DFT results

crystal & space group & functional & mass density [g/cm3] & E$_{hull}$ (compound itself excluded from the hull) [meV per atom] & E$_{coh}$ per atom [eV/atom] & Fermi-level density of states [per eV per atom] \\
\hline
orthorhombic Nb$_{2}$TiSi$_{6}$ & C222 & r²SCAN & 5.16 & 0 & 5.60 & 0.23 \\